crystal & space group & method & E_vac − E_F [eV] \\
\hline
BaSn2Bi(0001) surface & R-3m & r2SCAN+rVV10 & 3.52 \\